First-principles data

r2SCAN+rVV10 run on Br6 Na1 Te1 Tl1 (P-31c, #163) finished: nearest neighbours (Te–Br) = 2.72 Å, nearest neighbours (Na–Br) = 2.93 Å, nearest neighbours (Tl–Br) = 3.23 Å
DFT (r2SCAN) run on C1 Hf2 (R-3m, #166) finished: nearest neighbours (Hf–C) = 2.27 Å
r2SCAN+rVV10 run on K4 Np3 Pu1 Se8 (R-3m, #166) finished: nearest neighbours (Np–Se) = 2.95 Å, nearest neighbours (Pu–Se) = 2.95 Å, nearest neighbours (K–Se) = 3.29 Å
DFT (r2SCAN) run on ThB12H12 (Cc) finished: nearest neighbours (B–H) = 1.19 Å, nearest neighbours (Th–H) = 2.37 Å
DFT (r2SCAN) run on Pt9 Sc2 Y1 (P4/mmm, #123) finished: nearest neighbours (Pt–Pt) = 2.80 Å, nearest neighbours (Sc–Pt) = 2.80 Å, nearest neighbours (Y–Pt) = 2.84 Å
r2SCAN+rVV10 run on Bi1 In1 Sn1 (R3m, #160) finished: nearest neighbours (Sn–Bi) = 3.07 Å, nearest neighbours (In–Sn) = 3.14 Å
r2SCAN+U run on double perovskite Pr2CoTiO6 finished: nearest neighbours (Ti–O) = 1.96 Å, nearest neighbours (Co–O) = 2.09 Å, nearest neighbours (Pr–O) = 2.38 Å
r2SCAN+rVV10 run on Cl3 I3 Zr2 (P-62m, #189) finished: nearest neighbours (Zr–Cl) = 2.58 Å, nearest neighbours (Zr–I) = 2.88 Å